Computed values

hafnium(III) nitride in Fm$\bar{3}$m, Cr$_{Hf}$ defect by optB86b-vdW on r²SCAN geometries → μ(Cr) 2.34 μ_B